Computed values

Formula & Case & Functional & Remark & Result \\
\hline
aqueous-phase acidic hydrolysis of the silicon–nitrogen bond by H₃O⁺ in silicon nitride modeled as the SiF₃-NHSiH₃ cluster & 6 additional explicit water molecules, 1 M etchant, associative mechanism & ωB97M-V/SMD//B3LYP-D4 & this method missed its lab check; the change with temperature is unreliable; ωB97M-V's Si-N barriers are far below those from measured etch rates & Gibbs energy of activation at 80 °C taken as the largest increase from the reactants or any preceding minimum 46.1 kJ mol⁻¹; log10 k (Eyring, per bond, k in s⁻¹, 80 °C, 1 M etchant) 6.1; Gibbs energy of activation at 160 °C taken as the largest increase from the reactants or any preceding minimum 61.4 kJ mol⁻¹; log10 k (Eyring, per bond, k in s⁻¹, 160 °C, 1 M etchant) 5.6 \\
Mo-N bond-breaking reaction in wet etching of an oxidized molybdenum nitride surface (modeled as the cluster MoO₂(OH)-NHMoO₂OH) by aqueous HCl & with 3 extra waters treated explicitly, 1 mol L⁻¹ preassembled etchant, metal first coordinates the incoming group & ωB97M-V/SMD//B3LYP-D4 & this method missed its lab check; the change with temperature is unreliable; the metal has fewer neighbors than in many solids, so may react far more easily than its film; the metal may hold too few waters; ωB97M-V's barriers on metals are below measured ones; forms with a further bridge, which can be much lower, were left out & Gibbs energy of activation at 80 °C taken as the largest increase from the reactants or any preceding minimum 27.9 kJ mol⁻¹; log10 of the Eyring rate constant per bond (s⁻¹) at 80 °C and 1 M preassociated etchant 8.7 \\
the aqueous oxidation of the Si-H bond of SiF3-H by H2O2 with HCl & 3 further explicit waters, etchant at 1 mol/L, its parts already together, multistep oxidation & ωB97M-V/SMD//B3LYP-D4 & this method missed its lab check; the change with temperature is unreliable & Gibbs energy of activation at 80 °C taken as the largest increase from the reactants or any preceding minimum 105.8 kJ mol⁻¹; log10 of the Eyring rate constant per bond (s⁻¹) at 80 °C and 1 M preassociated etchant -2.8 \\
aqueous cleavage of the Si-Si bond of SiF3-SiH2BH3⁻ (a cluster model of boron-doped silicon) by F⁻ & 3 additional explicit water molecules, 1 M etchant, associative mechanism & ωB97M-V/SMD//B3LYP-D4 & this method missed its lab check; the change with temperature is unreliable; continuum solvation is poor at so high a charge; a lower path may exist & Gibbs energy of activation at 80 °C taken as the largest increase from the reactants or any preceding minimum 144.1 kJ mol⁻¹; log10 k (Eyring, per bond, k in s⁻¹, 80 °C, 1 M etchant) -8.5 \\